We ran r2SCAN on the Pd₃W/a-HfSiO₄ interface (remark: a learned potential made the glass; this method failed a lab check: effective work function on HfO₂) and found that its effective work function is 4.613 eV.

We ran r2SCAN on the crystalline Mo₃Rh/a-ZrO₂ interface, with 7 interfacial O atoms per nm² (remark: a learned potential made the glass; this method failed its lab check) and found that its effective work function is 4.828 eV.

We ran r2SCAN on the crystalline Ta₃AlN₄/a-HfO₂ interface, with 4.5 interfacial O atoms per nm² (remark: a learned potential made the glass; this method failed its lab check) and found that its effective work function is 4.566 eV.

When crystalline Nb3AlN4 on amorphous ZrO2 is calculated with r2SCAN (remark: a learned potential made the glass; this method failed its lab check), the effective work function is 3.771 eV.

We ran r2SCAN on largely disordered HfNi on amorphous Al2O3 with 4.5 O/nm² between them (remark: a learned potential made the glass; this method failed its lab check) and found that its effective work function is 3.726 eV.

When the Ni₃Hf/a-SiO₂ interface is calculated with r2SCAN (remark: a learned potential made the glass), the effective work function is 4.176 eV, the work function of the parted electrode is 4.136 eV and the unrelaxed work of separation is 1.256 J/m².

When the AlIr/a-SiO₂ interface is calculated with r2SCAN (remark: a learned potential made the glass), the effective work function is 4.144 eV, the work function of the parted electrode is 4.287 eV and the unrelaxed work of separation is 1.166 J/m².

We ran r2SCAN on the crystalline ZrC/a-Al₂O₃ interface, with 7 interfacial O atoms per nm² (remark: a learned potential made the glass; this method failed its lab check) and found that its effective work function is 4.147 eV.

We ran r2SCAN on Ru3Ga on amorphous HfO2 (remark: a learned potential made the glass; this method failed a lab check: effective work function on HfO₂) and found that its effective work function is 4.322 eV.

When W3Ta on amorphous SiO2 is calculated with r2SCAN (remark: a learned potential made the glass), the effective work function is 4.164 eV and the work function of the parted electrode is 4.116 eV.

We ran r2SCAN on the crystalline Zr₃TiC₄/a-HfO₂ interface, with 7 interfacial O atoms per nm² (remark: a learned potential made the glass; this method failed its lab check) and found that its effective work function is 3.804 eV.

We ran r2SCAN on the largely disordered OsZr/a-ZrO₂ interface (remark: a learned potential made the glass; this method failed its lab check) and found that its effective work function is 3.758 eV.